First-principles data

InGaZnO₄ in a low-density amorphous state at 5.53 g/cm³, O atom (neighbours Zn at 1.96 Å (which has 4 O), In at 2.08 Å (4 O), In at 2.13 Å (5 O), In at 2.46 Å (5 O); 2.51 Å from the defect) at an O vacancy (charge +2; the missing O was bonded to 1 In, 1 Ga and 1 Zn; nearest metals Ga at 2.0 Å, Zn at 2.1 Å, In at 2.3 Å, Ga at 2.6 Å and Ga at 3.3 Å) | DFT (r2SCAN) (remark: such values missed their lab check; a learned potential made the glass; includes a lasting rearrangement of the glass) | C_Q (e²qQ/h) of ¹⁷O -3.66 MHz | EFG asymmetry parameter η 0.41
amorphous In-Ga-Zn-O (In:Ga:Zn = 4:2:3), O atom (bonded to 3 In; 2.63 Å from the defect) at interstitial H (charge -1; as H on metal; nearest metals In at 1.9 Å, In at 2.1 Å, In at 3.0 Å, Zn at 3.3 Å and Ga at 3.6 Å) | HSE06 on r2SCAN geometries (remark: such values missed their lab check; a learned potential made the glass; usually not the lowest form at this charge) | C_Q (e²qQ/h) of ¹⁷O 4.81 MHz
amorphous In-Ga-Zn-O (In:Ga:Zn = 5:1:6), O atom (bonded to 1 Ga and 3 Zn; 3.40 Å from the defect) at interstitial H (charge -1; as H on metal; nearest metals Zn at 1.6 Å, In at 2.0 Å, Zn at 3.0 Å, Ga at 3.1 Å and Zn at 3.2 Å) | DFT (r2SCAN) (remark: such values missed their lab check; a learned potential made the glass; usually not the lowest form at this charge) | C_Q (e²qQ/h) of ¹⁷O 4.09 MHz | EFG asymmetry parameter η 0.49
amorphous InZnO_x (In/Zn = 1/1), O atom (neighbours Zn at 2.04 Å (which has 5 O), In at 2.06 Å (5 O), Zn at 2.15 Å (5 O), In at 2.21 Å (5 O); 2.55 Å from the defect) at interstitial H (charge -1; as H on metal; nearest metals In at 1.8 Å, Zn at 1.9 Å, In at 2.5 Å, In at 2.8 Å and Zn at 2.8 Å) | HSE06 on r2SCAN geometries (remark: such values missed their lab check; a learned potential made the glass; usually not the lowest form at this charge; the sign means little, as η is near 1) | C_Q (e²qQ/h) of ¹⁷O 2.55 MHz | EFG asymmetry parameter η 0.90
amorphous In-Ga-Zn-O (In:Ga:Zn = 1:1:4), O atom (bonded to 1 Ga and 2 Zn; to 1 Ga and 3 Zn without the defect; 2.65 Å from the defect) at an O vacancy holding one H (charge -1; as H on metal; the missing O was bonded to 1 In, 1 Ga and 2 Zn; nearest metals Zn at 1.6 Å, In at 1.6 Å, Zn at 2.1 Å, Zn at 2.4 Å and Ga at 2.9 Å) | DFT (r2SCAN) (remark: such values missed their lab check; a learned potential made the glass; it may ionize in a larger cell; metals trap two of the electrons, and in HSE06 such forms are almost never as stable as charge +1) | C_Q (e²qQ/h) of ¹⁷O -2.75 MHz | EFG asymmetry parameter η 0.57
amorphous In-Ga-Zn oxide (In:Ga:Zn = 2:1:1), O atom (bonded to 3 In; 2.75 Å from the defect) at an O vacancy (charge +2; the missing O was bonded to 4 In; nearest metals In at 2.1 Å, In at 2.5 Å, In at 2.6 Å, In at 2.7 Å and Zn at 3.6 Å) | LAK on r2SCAN geometries (remark: such values missed their lab check; a learned potential made the glass) | C_Q (e²qQ/h) of ¹⁷O 5.08 MHz
amorphous InGaO_x (In/Ga = 1/1), O atom (bonded to 1 In and 2 Ga; 1.95 Å from the defect) at interstitial H (charge +1; as a hydroxyl; nearest metals Ga at 2.4 Å, In at 2.7 Å, Ga at 3.0 Å, Ga at 3.0 Å and In at 3.1 Å) | LAK on r2SCAN geometries (remark: such values missed their lab check; a learned potential made the glass) | C_Q (e²qQ/h) of ¹⁷O 4.38 MHz
amorphous In-Ga-Zn oxide (In:Ga:Zn = 1:1:2), O atom (bonded to 2 In and 2 Zn; 3.35 Å from the defect) at interstitial H (charge -1; as H on metal; nearest metals Ga at 1.7 Å, In at 1.9 Å, Zn at 2.7 Å, In at 3.1 Å and Zn at 3.2 Å) | DFT (r2SCAN) (remark: such values missed their lab check; a learned potential made the glass; usually not the lowest form at this charge) | C_Q (e²qQ/h) of ¹⁷O -1.81 MHz | EFG asymmetry parameter η 0.46
amorphous In-Ga-Zn-O (In:Ga:Zn = 1:2:1), O atom (bonded to 1 In, 2 Ga and 1 Zn at 1.91 to 2.21 Å), defect-free, quenched sample 1 | r2SCAN with semicore states (remark: such values missed their lab check; a learned potential made the glass) | C_Q (e²qQ/h) of ¹⁷O 2.98 MHz
amorphous In-Ga-Zn oxide (In:Ga:Zn = 3:1:2), O atom (bonded to 1 Ga and 2 Zn; to 1 In, 1 Ga and 2 Zn without the defect; 3.08 Å from the defect) at an O vacancy (charge 0; the missing O was bonded to 1 In, 1 Ga and 2 Zn; nearest metals In at 1.4 Å, Zn at 1.8 Å, Zn at 2.6 Å, Ga at 3.0 Å and Ga at 3.6 Å) | DFT (r2SCAN) (remark: such values missed their lab check; a learned potential made the glass) | C_Q (e²qQ/h) of ¹⁷O 4.61 MHz | EFG asymmetry parameter η 0.76